1. β-Si3N4(0001) surface terminated with 6.0 NH2 and 6.0 NH per nm², band of the umbrella of CH3 bonded to N (6 modes per cell) at the reacting site after the step N-H* + Hf(NMe2)4 → N-Hf(NMe2)3* + HNMe2, 1.5 nm² cell: r2SCAN+rVV10 (remark: not checked against measurements; the product may have lower forms) infrared intensity (per cell, field normal to the surface) 0.7 km/mol
2. cleavage of the ZrF2Cl–Cl bond in gas-phase ZrF2Cl2: CCSD(T)//ωB97X-D3(BJ) (remark: not checked against measurements) bond dissociation energy at 0 K 5.00 eV
3. Si(111) slab with every first-layer Si singly terminated by H, surface Si atom (bonded to 3 Si, and to C of the adsorbate; 0.1 Å below the adsorbate-free surface's top heavy atom) beside reacted CF2 (turned into CHF2 (with H from the slab, on Si)), coverage 0.87 per nm²: r2SCAN+rVV10 (remark: other products may be lower) bond length Si-Si 2.34 Å, bond length Si-C (to the adsorbate) 1.94 Å
4. HCO on Ir(111) with 3.9 preadsorbed CH per nm², 1.03 nm² cell: RPBE//rev-vdW-DF2 (remark: the same calculation in rev-vdW-DF2 missed its lab check on clean surfaces) formation energy (against CH4(g), H2O(g) and H2(g)) 2.04 eV, change in adsorption energy from the clean surface (positive if weaker) 0.25 eV
5. Cu (Fm-3m), solute Mn on the (111) surface, unreconstructed, with the B step (close-packed, with a triangular microfacet), on the vicinal (332) surface with terraces 11.7 Å wide, one Mn per 7.6 Å of step, with Mn attached to the step as an adatom: DFT (PBEsol) magnetic moment of Mn 4.1 μB
6. Al/Cu-terminated Pmmn Cu3Al(010) with a flat, clean surface, primitive surface cell, with the a axis shorter than b: r2SCAN meta-GGA (remark: not checked against measurements) fraction of electrons reflected into another band 0.11
7. NiAl (Pm-3m), Hf on Al's site at the antiphase boundary on (112), with a shift of 1/2[11-1]: RPBE on r2SCAN geometries (remark: not checked against measurements) segregation energy (on the site nearest the fault plane, negative if bound) -0.314 eV, segregation energy (on the lowest site near the fault, negative if bound) -0.311 eV
8. clean (0001) facet of Ru, inhibitor layer of (dimethylamino)trimethylsilane (bound by SiMe3(NMe2) → SiC5H14N* + ½ H2), 1.57 nm² cell: r2SCAN+rVV10 (remark: this method missed its lab check on layers' densities and losses) saturation coverage (until sites run out or further molecules gain over 1.1 eV less than the first) 1.9 molecules per nm²
9. amorphous indium zinc oxide with an atomic In:Zn ratio of 1:1, O atom (bonded to 1 In and 2 Zn; 2.70 Å from the defect) at interstitial H (charge -1; as H on metal; nearest metals Zn at 1.6 Å, Zn at 1.8 Å, In at 2.6 Å, In at 2.8 Å and Zn at 3.2 Å): HSE06 on r2SCAN geometries (remark: such values missed their lab check; a learned potential made the glass; usually not the lowest form at this charge; includes a lasting rearrangement of the glass) quadrupole coupling C_Q of ¹⁷O 4.21 MHz
10. an adlayer of SiH on Si-terminated HfSi(210) (axes b < c < a), 1.07 nm² cell: optB88-vdW//rev-vdW-DF2 (remark: not checked against measurements) mean formation energy per adsorbate (14.0 per nm², against SiH4(g) and H2(g)) -0.10 eV, mean formation energy per adsorbate (15.0 per nm², against SiH4(g) and H2(g)) -0.02 eV
11. aqueous cleavage of the B-N bond of B(OH)2-NHB(NH2)2 (a cluster model of boron nitride) by water, 3 further explicit waters, in pure water, associative path: ωB97M-V/C-PCM//B3LYP-D4 (remark: this method missed its lab check; in ωB97M-V/SMD it lies below a neighboring minimum, so is no barrier from that side) Gibbs energy of the first transition state relative to the separated reactants (B-O forms, 25 °C) 59.2 kJ/mol
12. monoclinic Ga2O3, N_i defect, charge 0, spin 1/2, about C1 symmetry, nucleus: Ga with 3 O at 1.82 to 1.84 Å and 1 N at 1.89 Å, 1.89 Å from the atom with the most spin: HSE06 hybrid DFT (remark: the isotropic part lacks core polarization) isotropic ⁶⁹Ga hyperfine coupling a -71.7 MHz, axial ⁶⁹Ga hyperfine coupling b (A∥ = a + 2b) 5.24 MHz